Simulation summary

Compound; Space group; System; Method; Remark; Result
Zn3Sr2O5; Immm; n-type carriers; r²SCAN + SOC; The undoped crystal's own electrons and holes change the coefficient by 10 μV/K or more up to 10¹⁸ per cm³ at 900 K, and the second set's often at heavier doping and lower temperature too. Those values hang on the gap, and on giving electrons and holes the same relaxation time. r2SCAN usually makes a gap too narrow. HSE06 gives these bands a gap of 2.01 eV; "(PF/τ)_max (300 K) 2.3 ×10¹⁰ W/(m K² s); (PF/τ)_max (600 K) 6.4 ×10¹⁰ W/(m K² s); (PF/τ)_max (900 K) 12 ×10¹⁰ W/(m K² s)"
EuTaO4; P2/c; at 300 K; r2SCAN; -; "phonon thermal conductivity 7.4 W/(m K); lattice thermal conductivity κ_l in the absence of isotopic disorder 7.4 W/(m K); κ_L at 100 nm grain size 4.9 W/(m K); thermal diffusivity due to phonons 2.9 mm²/s; constant-volume volumetric heat capacity ρc_v 2.52 MJ/(m³ K); anharmonic phonon linewidth as a percentage of phonon frequency (weighted by heat capacity) 1.7"